Computed values

We ran r2SCAN on an H atom (neighbours In at 1.80 Å (which has 5 O); nearest O at 2.61 and 2.66 Å) at interstitial H (charge -1; as H on metal; nearest metals In at 1.8 Å, Zn at 2.7 Å, Zn at 2.7 Å, Ga at 2.9 Å and Ga at 3.3 Å) in low-density a-InGaZnO₄ (ρ = 5.24 g/cm³) (remark: such values missed their lab check, which had only other elements; a learned potential made the glass; usually not the lowest form at this charge) and found that its C_Q(²H) is 0.047 MHz and its asymmetry parameter of the nuclear quadrupole interaction is 0.03.